Simulation summary

- NiSi (Pnma), randomly placed interstitial H atoms, N_defects/N_sites = 3.1/100: DFT-PBEsol shortest distance from H to the nearest H 3.02 Å, shortest distance from H to the nearest Ni 1.65 Å, shortest distance from H to the nearest Si 1.92 Å, shortest distance from Ni to the nearest Ni 2.60 Å, shortest distance from Ni to the nearest Si 2.22 Å, shortest distance from Si to the nearest Si 2.57 Å
- non-crystalline As2Se3, reaction As-Se + H2O → As-OH + H-Se of one molecule with one As-Se bond, one typical bond, r = 2.5 Å, θ(As–Se–As) = 88°, nearest neighbors of attacked As: 3 Se, of leaving Se: 2 As: rev-vdW-DF2 on r2SCAN+rVV10 geometries (remark: barely checked against measurements; a learned potential made the glass; probably about 0.2 eV too low, to judge by coupled cluster on molecules; the attacked bond doesn't fully break) transition-state energy (relative to the free gas and the empty glass) 1.14 eV, activation barrier (from the molecule's lowest state beside the bond) 1.06 eV
- amorphous In-Ga-Zn oxide (In:Ga:Zn = 1:1:2), O atom (bonded to 1 In, 1 Ga and 2 Zn; 3.83 Å from the defect) at interstitial H (charge +1; as a hydroxyl; nearest metals Ga at 2.3 Å, Zn at 2.4 Å, Ga at 2.7 Å, Zn at 2.9 Å and Ga at 3.6 Å): LAK on r2SCAN geometries (remark: such values missed their lab check; a learned potential made the glass; the sign means little, as η is near 1) quadrupole coupling C_Q of ¹⁷O -1.66 MHz
- wurtzite AlN (P6_3mc), substitutional Zr on the Al site (ZrAl), net spin moment: 0 μB for charge +1, 1 μB for charge 0: DFT-r2SCAN (remark: this method missed its lab check) transition level above valence band (+1/0) 4.07 eV, transition level below conduction band (+1/0) 0.84 eV